First-principles data

1. Mo2HfN2 in Immm, #71: HSE06 hybrid DFT calculated band gap 0.00 eV
2. Ni2LaMgGe2 in P-3m1, #164: PBEsol+DMFT calculated band gap 0.00 eV
3. InTlK2Cl8 in I-4, #82: HSE06 hybrid DFT calculated band gap 3.98 eV
4. Zr2Hf2O in P4/mmm, #123: BEEF-vdW calculated band gap 0.00 eV
5. In3PSb2 in Imm2, #44: DFT (PBEsol) calculated band gap 0.00 eV
6. Ga2AlPAs2 in I-4m2: HSE06 hybrid DFT calculated band gap 2.15 eV
7. Al2CuAg in Pmm2, #25, on the lattice of AgCuZn2: HSE06 hybrid DFT calculated band gap 0.00 eV
8. Ag2MgSrSi2 in P-3m1, #164: HSEsol calculated band gap 0.00 eV